Computed values

Q: What does harmonic transition-state theory on rev-vdW-DF2 give for the surface dissociation step CHNH* + * → CNH* + H* on Al/Ru-terminated RuAl(110) (remark: this method missed its lab check on barriers)?
A: The log10 of the forward rate constant in s⁻¹ at 200 °C is 7.9, the log10 of the forward rate constant in s⁻¹ at 300 °C is 9.1, the log10 of the forward rate constant in s⁻¹ at 400 °C is 10.0 and the lg(k_rev/s⁻¹) at 300 °C, site-normalised, unit coverages is 6.7.